DFT results

clean (001)-oriented monoclinic HfO2 surface, surface Hf atom (bonded to 6 O, and to Cl of the adsorbate; 1.1 Å below the adsorbate-free surface's top heavy atom) beside intact adsorbed HfCl4, adsorbate coverage of 0.95 per nm² by PBEsol ΔSCF on r2SCAN+rVV10 geometries (remark: its lab check passed, but had no case like this; the surface is metastable, as it has a lower form; partly dissociated, with a bond stretched by over 18%; a bond of the surface opens; less sure for a transition metal in a compound) => hafnium 4f7/2 core-electron binding energy shift (ΔCEBE) from the same level in the substrate 0.14 eV